| Compound | Symmetry | Method | Mean energy of the longitudinal polar phonons [meV] |
|---|---|---|---|
| Ga3AlN4 | Pm, No. 6 | r2SCAN meta-GGA | 95 |
| Mg2InNbO6 | R3, No. 146 | r2SCAN meta-GGA | 79 |
| Ca5Al2P6 | Pbam | r2SCAN meta-GGA | 39 |
| CdZn3S4 | P-43m, No. 215 | r2SCAN meta-GGA | 40 |
| Ca2GeP2 | Cmc21 | r2SCAN meta-GGA | 33 |
| Tm2OS2 | P21/c | r2SCAN meta-GGA | 44 |
| BaSrBiSbO6 | P-1, No. 2 | r2SCAN meta-GGA | 57 |
| Mg2CdZn2Se5 | Imm2 | r²SCAN+rVV10 and r²SCAN | 32 |